Calculated properties

When FrKGaAgCl6 (F-43m) is calculated with PBEsol, the onset energy of strong light absorption (abs. coeff. 10/μm) is 2.926 eV, the reflectance R at λ = 589 nm is 14.74 %, the n(589 nm) is 2.230, the extinction coefficient κ (λ = 589 nm) is 0.169, the n(193 nm) is 2.104 and the extinction coefficient κ (λ = 193 nm) is 0.619.
When BaAgPTe₄ (I-4) is calculated with B3LYP, the onset energy of strong light absorption (abs. coeff. 10/μm) is 2.077 eV, the reflectance R at λ = 589 nm is 32.49 %, the n(589 nm) is 3.555, the extinction coefficient κ (λ = 589 nm) is 0.560, the n(193 nm) is 1.794 and the extinction coefficient κ (λ = 193 nm) is 1.392.